First-principles data

## SrCaGa₂Sn₂ (P6₃/mmc)
r²SCAN results
bulk modulus: 46 GPa

## NdEuCuS3 (Pnma)
r²SCAN results
bulk modulus: 72 GPa

## Gd₃MnGaS₇ (P6₃)
r²SCAN results
bulk modulus: 62 GPa

## BaMoF5 (C2/c)
r2SCAN+U results
bulk modulus: 55 GPa

## ZrPd₅ (Cmmm)
r²SCAN results
bulk modulus: 180 GPa

## P4S3 (Pnma)
r2SCAN+rVV10 results
bulk modulus: 11 GPa
experimental value: P4S3 (α, Pnma): bulk modulus 5.9 GPa (298 K, isothermal)

## Ti₂Ge₃ (Cmce)
r²SCAN results
bulk modulus: 117 GPa

## Hf₂GaC (R3̄m)
r²SCAN results
bulk modulus: 147 GPa

## Nb5Mo4Al (P4/mmm)
r²SCAN results
bulk modulus: 205 GPa

## CuCrTiS₄ (Ima2)
r²SCAN results
bulk modulus: 97 GPa

## AuSn₄SeS₂ (P2/m)
r²SCAN results
bulk modulus: 59 GPa

## WOI₂Br₂ (C2/m)
r2SCAN+rVV10 results
bulk modulus: 30 GPa